Computed values

zinc-blende gallium arsenide (F4̄3m), As self-interstitial, charge +1, atom: As with 1 Ga at 2.30 Å and 2 As at 2.43 Å, part of the defect / HSE06 ΔSCF on r2SCAN geometries (remark: such values missed their lab check; one k-point can split like atoms by about 0.3 eV) / As 3d core-level shift relative to the perfect crystal 0.40 eV